DFT results

Task: estimate the ωB97X-D3(BJ) result for gaseous AlH3(PMe3)⁺ (doublet, in loosely held pieces, cation of: trihydrido(trimethylphosphine)aluminium).
Answer: shortest Al–H distance 1.582 Å and d(Al–P) 2.412 Å